DFT results

- orthorhombic MgHN (No. 40), (110) face, 7.0 Å thick film: LAK ionization potential 4.9 eV
- cubic ZnPo (No. 216): HISS calculated energy band gap 0.7 eV
- tetragonal NiAg₂Sr₂O₂Se₂ (No. 139), (100) face, 4.0 Å thick film: PBEsol+DMFT calculated energy band gap 0.0 eV
- monoclinic BiAt (No. 12), Sb_{Bi} (3-fold site), sublattice concentration 1/12: HSE06+D3(BJ) calculated largest energy gap near the Fermi level 0.793 eV, calculated E_LUMO − E_HOMO 0.793 eV
- Nb2Sn (I4/mmm), (001) surface, 13.6 Å film: MVS workfunction 3.5 eV
- tetragonal ZnHf₅ (No. 123), (110) face, 6.7 Å thick film: MACE-MPA-0 (machine-learned potential) γ_surf 1.7 J/m^2
- tetragonal ZnVHf₂ (No. 123): GGA-PBEsol formation energy per atom 0.0 eV per atom
- orthorhombic AlIn₃As₂Sb₂ (No. 38): MS0 calculated E_LUMO − E_HOMO 0.028 eV
- trigonal TiZr₃As₄ (No. 156): mBEEF density of states within about 0.4 eV of the Fermi energy 0.401 states/eV per atom
- Pt₈V, slab model of the (110) surface, ≈12 Å thick, Pt → Ni substitution at the outermost Pt sites: r2SCAN meta-GGA (remark: doubtful) net magnetization 0.2 μB per atom
- ilmenite-type ZnSiO₃ (No. 148), Se_{Zn}, sublattice concentration 1/8: BLYP (remark: doubtful: it includes the strain energy of another functional's geometry) substitution energy E_sub 5.5 eV
- tetragonal Sc₂Ge (No. 129), Sn_{Ge}, sublattice concentration 1/8: r2SCAN meta-GGA density of states within about 0.4 eV of the Fermi energy 0.706 states/eV per atom
- orthorhombic Ag₆Zn₇Li (No. 38): r2SCAN meta-GGA density of states within about 0.4 eV of the Fermi energy 0.239 states/eV per atom, mixing enthalpy with respect to I4/mmm Li₄Ag₃ and I4/mmm Zn₄Ag₃ -31.68 meV/atom
- tetragonal CuCo₅Ti₄ (No. 123), (101) face, 8.7 Å thick film: r2SCAN meta-GGA (remark: doubtful) net magnetization 0.3 μB per atom
- InNiPdY, slab model of the (110) surface, ≈9 Å thick, In → Tl substitution at the outermost In sites: HSE06 hybrid DFT workfunction 3.4 eV
- rhombohedral AlMg₃Ba₂ (No. 166), Mg_{Ba}⁰, 24 atoms/cell: AM05 density of states within about 0.4 eV of the Fermi energy 0.746 states/eV per atom
- orthorhombic Pt₃Zr₂Si₄ (No. 64): r2SCAN meta-GGA density of states within about 0.4 eV of the Fermi energy 0.322 states/eV per atom
- tetragonal AlCoY₂ (No. 123), Si_{Al}, sublattice concentration 1/8: PBEsol+DMFT maximum dynamically screened moment of a d shell in the paramagnetic state 0.677 Bohr magnetons, largest instantaneous d-electron local moment 1.536 Bohr magnetons
- Rb2CuF5 (P4/mmm): vdW-DF-cx largest single-site spin moment (m_max) 0.822 Bohr magnetons
- wolframite-type VInO₄, P_{O} (2-fold site), doped with 3.12% phosphorus: HSE06 hybrid DFT (remark: doubtful: the cells may differ in a second way, such as a distortion that only some of them made, so their differences needn't come from the stated change) calculated largest energy gap near the Fermi level 1.716 eV, calculated E_LUMO − E_HOMO 1.716 eV
- RuNi8 (I4/mmm), neutral Ni vacancy (next to 10 Ni and 2 Ru), 27-atom cell, Ni-rich: GGA-PBEsol E_f 1.7 eV
- BeZn3Te4 (I-42m), (100) surface, 8.9 Å film: HSE06 hybrid DFT calculated Eg (direct) 1.716 eV
- trigonal PbLaCsF₆ (No. 143), Hᵢ⁰, 27 atoms/cell: r2SCAN meta-GGA maximum host-atom displacement Δr_max 0.653 Å
- monoclinic Bi₂Se₃O₁₀ (No. 15), P_{O} (site 4 of 5), sublattice concentration 1/20: GGA-PBEsol net magnetic moment of the simulation cell (spin only) 1 Bohr magnetons, largest single-site spin moment (m_max) 0.442 Bohr magnetons
- CaPd4Au8 (C2/m), neutral Au vacancy (14-fold site), 26-atom cell, from the pure elements: GGA-PBEsol E_f 1.0 eV
- orthorhombic GaPd₂La₅ (No. 69), Pdᵢ⁰, 32 atoms/cell: HISS density of states within about 0.4 eV of the Fermi energy 0.753 states/eV per atom
- tetragonal ZnAu₄Ba₂Ge₃ (No. 115), v_{Au}⁰ (site 1 of 3), relative to the pure elements, supercell of 30 atoms: GGA-PBEsol E_f 0.9 eV
- chalcopyrite CdSiAs2 (I-42d), Pb substituting for Cd, 1 in 8: r2SCAN meta-GGA lattice parameter a 5.998 Å, cell length c 10.88 Å, average distance from the dopant site to its 4 nearest neighbors 2.850 Å, per-atom volume change ΔV/V0 2.162 %
- trigonal Zn₂MgN₂ (No. 164), (112̄0) face, 8.3 Å thick film: DFT-LDA (remark: doubtful: the gap is so narrow that the bands may be crossed or inverted) calculated energy band gap 0.1 eV
- Y3Cu4Zn2 (C2/m): HISS density of states within about 0.2 eV of the Fermi energy 0.585 states/eV per atom
- orthorhombic AlY (No. 63), (001) face, 4.4 Å thick film: HSE06 hybrid DFT (remark: doubtful: it includes the strain energy of another functional's geometry) γ_surf 1.3 J/m^2
- orthorhombic Au₂ScMgSi₂ (No. 38), Ge_{Si}, sublattice concentration 1/8: r2SCAN meta-GGA density of states within about 0.4 eV of the Fermi energy 0.297 states/eV per atom